the second intermediate in the aqueous cleavage of the Si-O bond of Si((CH2)3NH2)(OH)2-OSiH3 (a cluster model of a low-k film or a silane's monolayer) by HF with H3O⁺, 3 further explicit waters, etchant at 1 mol/L, its parts already together, associative path; at this point: adduct by B3LYP-D4/C-PCM -> distance between the central Si and the leaving O 2.101 Å, Si–F distance to the incoming group 1.686 Å, entering group–reaction centre–leaving group bond angle 173 °